Computed values

Crystal & Space group & Case & Theory & Remark & Result \\
\hline
CuCdZn$_2$O$_4$ & P3m1 & F-for-O substitution (next to 3 Cd and 1 Cu), doped with 6.25% fluorine & r2SCAN & - & lattice constant a 3.279 angstrom; length of lattice vector c 11.09 angstrom; mean distance between the dopant and its 4 nearest neighbours 2.250 angstrom; relative change in volume per atom 0.916 % \\
Rb$_2$ThCl$_2$I$_4$ & C2/m & neutral Th vacancy, 36-atom host supercell, chemical potentials taken from the elemental phases & MACE-MPA-0+D3(BJ) (machine-learned potential) & - & formation energy 8.95 eV \\
Hf$_3$Zr$_4$TiN$_8$ & R$\bar{3}$m & Se-for-N substitution (next to 3 Hf and 3 Zr), 1 of 16 replaced & r2SCAN & doubtful & ΔE$_{sub}$ 5.06 eV \\
ScOBr (scandium oxide bromide) & Pmmn & two-dimensional (2D) nanosheet, 3-layer slab & rVV10 & - & cleavage energy E$_{cl}$ 0.28 J m⁻² \\
Ti$_3$WRu$_4$ & R$\bar{3}$m & (11$\bar{2}$0) surface plane, 10.8-Å-thick slab & HSE12s & - & calculated bandgap energy 0.00 eV \\
InSb (indium monoantimonide) & P3m1 & C-for-Sb substitution, 1 of 18 replaced & HSE06 & - & calculated energy separation between the highest filled and lowest empty states 0.000 eV \\
WPd$_3$ & I4/mmm & Li-for-Pd substitution (site 2 of 2), doped with 3.7% lithium & r2SCAN & - & electronic DOS in a window of about ±0.4 eV centered on the Fermi energy 0.622 states/eV per atom \\
LuGe2TaO8 & I-4 & neutral Ge vacancy (site 2 of 2), 24-atom cell & LAK & - & total spin moment m$_s$ of the cell 4 μ_B; highest spin magnetic moment among all atomic sites 0.714 μ_B \\
BaIrIn$_2$ & Cmcm & (001) surface plane, 12.1-Å-thick slab & r2SCAN+SOC & - & electron work function 3.58 eV \\
SrAu$_2$AgZn$_2$ & P$\bar{3}$m1 & neutral Au on the Ag site, 36-atom simulation cell & HSE06 & doubtful & electronic DOS in a window of about ±0.4 eV centered on the Fermi energy 0.356 states/eV per atom \\
ZrSn$_3$S$_7$Te & P3m1 & neutral Sn vacancy (site 1 of 3), 36-atom simulation cell & r2SCAN+D3(BJ) & - & electronic DOS in a window of about ±0.4 eV centered on the Fermi energy 0.060 states/eV per atom \\
SrPt5 & P6/mmm & - & rMS-RPBEl & - & electronic DOS in a window of about ±0.4 eV centered on the Fermi energy 0.677 states/eV per atom \\